Simulation summary

Calculations on the gas-phase dissociative ionization e⁻ + Pt(C2H4)(CO)3 → Pt(C2H4)(CO)2 + CO⁺ + 2 e⁻ with B2GP-PLYP-D3(BJ)//ωB97X-D3(BJ) (remark: not checked against measurements) yield a thermochemical onset at 0 K of 14.32 eV.